r2SCAN meta-GGA predicts that an In atom (bonded to 6 O; 3.21 Å from the defect) at interstitial H (charge +1; as a hydroxyl; nearest metals In at 2.7 Å, In at 2.8 Å, In at 2.8 Å, In at 3.0 Å and In at 3.0 Å) in amorphous In-Ga oxide (In:Ga = 3:1) (remark: not checked against measurements; a learned potential made the glass; includes a lasting rearrangement of the glass; without the cell's charged background, about 0.2 eV higher per unit of positive charge; with the core hole its sign may differ) has an initial-state In 1s core-level shift (CLS) from the mean In binding energy in the defect-free film of -0.09 eV and an In 1s BE shift (initial state only, same atom, defective minus pristine) of -0.36 eV.
rev-vdW-DF2 gives Al(CH3CH(CH2)CH3)2Cl(ads) on Al3Ta(110) (Al termination) (remark: a pose with a barely broken bond is lower; some starts fell apart, so it may be short-lived) a zero-point energy change on adsorption (ΔZPE) of -0.03 eV, a net charge of the adsorbed species by Bader analysis of -1.06 e, a change in work function due to adsorption of one adsorbate per 1.86 nm² of -0.14 eV and a highest unscaled harmonic adsorbate frequency ω_max of 3003 cm-1.
optB88-vdW//rev-vdW-DF2 predicts that Al(CH₃)₃Cl on the Al-terminated (110) surface of Al₃Ti (remark: the same calculation in rev-vdW-DF2 missed its lab check) has an E_form using solid Al and CH₄, HCl and H₂ gases as references of -0.43 eV.
transition-state theory on optB88-vdW//r2SCAN+rVV10 gives the reaction O-H* + SiHCl3 → O-SiCl3* + H2 on model SiOCH: methylated a-SiO₂, 2.8 Si-CH₃ nm⁻², 1.4 OH nm⁻² (in-plane cell area 1.45 nm², pressure of the gas 10 Pa) (remark: r2SCAN+rVV10 missed its lab check on sticking probabilities; one patch of a glass that a learned potential made; the slab may have a lower form; with estimated vibrations) a log10 of the surface reaction rate constant relative to the adsorbed state, k in s⁻¹, T = 250 °C of -3.8.
HSE06 on r2SCAN geometries predicts that a Ga atom (bonded to 5 O at 1.86 to 2.14 Å) in amorphous multicomponent oxide with In, Ga and Zn cations in a mole ratio of 4:2:3 (pristine structure from quench run 2) (remark: such values missed their lab check; a learned potential made the glass) has a ⁷¹Ga C_Q of 30.1 MHz.
transition-state theory on PBEsol with r2SCAN+rVV10's prefactor predicts that an isolated W adatom on W(110) biaxially stretched by 3% (remark: not checked against measurements) has a hop frequency per pathway in the easiest direction at 25 °C of 1.1e-05 s⁻¹, a hop frequency per pathway in the easiest direction at 100 °C of 0.030 s⁻¹, a hop frequency per pathway in the easiest direction at 250 °C of 260 s⁻¹ and a hop frequency per pathway in the easiest direction at 400 °C of 39000 s⁻¹.
HSE06 ΔSCF on r2SCAN geometries predicts that a Mo dopant on an Al site (Mo_Al) in AlN (charge +3, atom: N with 1 Mo at 1.87 Å and 3 Al at 2.02 Å, 1.9 Å from the defect) (remark: such values missed their lab check) has a ΔEB(N 1s) relative to the perfect crystal of 2.94 eV.
r2SCAN+rVV10 predicts that HfCp2Cl2 adsorbed on bare Ru(0001) (molecularly adsorbed at 0.99 per nm²) (remark: at best metastable, as a reacted form is lower in r2SCAN+rVV10) has a largest change in C–H bond distance upon adsorption of 0.055 Å.
optB88-vdW//r2SCAN+rVV10 gives the reaction C4H11OSi* + H* → C4H12OSi at a full inhibitor layer of butylsilane (bound by SiH3(nBu) + H* → SiC4H11* + H2; 2.7 per nm²) on a-Al₂O₃ with a surface OH coverage of 7.2 per nm² (cell footprint 1.11 nm²) (remark: r2SCAN+rVV10 missed its lab check on layers' densities and losses; one patch of a glass that a learned potential made; the reference surface relaxed to a lower form; the slab has a lower form) an activation energy barrier of 0.42 eV, a ΔE_rxn to the adsorbed products of 0.28 eV, an E_rxn, separated final state of 1.84 eV and an energy cost of desorbing the volatile by-product of 1.56 eV.
r2SCAN+rVV10 gives the reaction SiH3Me → SiCH5* + H* (SiH3Me = methylsilane) on bare Si(100), with buckled dimers (p(2×2)) (1.18 nm² cell) (remark: not checked against measurements) a reaction energy before product desorption, relative to the separated reactants of -2.14 eV.
r2SCAN+rVV10 predicts that the reaction ethanedithiol → C2H5S2* + H* (by S-H scission, opening one of the surface's Si-N bonds; ethanedithiol = 1,2-ethanedithiol) on a-Si₃N₄ slab terminated by NH₂ (4.3 nm⁻²) and NH (4.3 nm⁻²) (cell footprint 1.16 nm²) (remark: this method missed its lab check on barriers; a lower path may exist; its edge-sharing tetrahedra may be unusually reactive; one patch of a glass that a learned potential made; the slab has a lower form) has a surface reaction barrier starting from the adsorbed state of 0.57 eV and a ΔE‡ relative to the separated reactants of -0.23 eV.
CCSD(T)//ωB97X-D3(BJ) gives the gas-phase dissociative ionization e⁻ + SiMe(OH)2 → SiMe(OH)⁺ + OH + 2 e⁻ (remark: not checked against measurements) a minimum energy thermochemically required for the reaction at 0 K of 12.14 eV.